Calculated properties

We ran RPBE//r2SCAN+rVV10 on HF-treated TiO2 anatase (101) (bare before treatment, 2.6 HF/nm² adsorbed) (lateral cell area of 1.16 nm²) and found that its modification-induced vacuum level shift, measured against the potential deep inside the slab is 0.08 eV. When Cl-terminated Si(111) (one Cl per top Si atom) with 5.2 Cl per nm² additionally adsorbed (lateral cell area of 1.15 nm²) is calculated with r2SCAN+rVV10 (remark: a rebuilt layer, which a real surface needn't reach; this method missed its lab check on level shifts), the modification-induced vacuum level shift, measured against the potential deep inside the slab is 0.08 eV. When the otherwise clean (10-10) surface of β-Si3N4 at an adsorbed HF coverage of 4.5 nm⁻² (lateral cell area of 1.32 nm²) is calculated with r2SCAN+rVV10 (remark: a rebuilt layer, which a real surface needn't reach), the modification-induced vacuum level shift, measured against the potential deep inside the slab is -0.36 eV. We ran RPBE//r2SCAN+rVV10 on initially bare monoclinic HfO2(-111), after adsorbing 3.1 HBr per nm² (1.31 nm² cell) (remark: a rebuilt layer, which a real surface needn't reach) and found that its modification-induced vacuum level shift, measured against the potential deep inside the slab is 0.48 eV. When rearranged amorphous SiO2 with free OH groups after adsorption of 4.1 HF/nm² (lateral cell area of 1.45 nm²) is calculated with RPBE//r2SCAN+rVV10 (remark: a rebuilt layer, which a real surface needn't reach; one patch of a glass that a learned potential made), the modification-induced vacuum level shift, measured against the potential deep inside the slab is 0.15 eV. When a rearranged configuration of a-Al2O3 with surface OH after HCl adsorption at 3.6 molecules/nm² (lateral cell area of 1.11 nm²) is calculated with r2SCAN+rVV10 (remark: a rebuilt layer, which a real surface needn't reach; one patch of a glass that a learned potential made), the modification-induced vacuum level shift, measured against the potential deep inside the slab is 1.93 eV.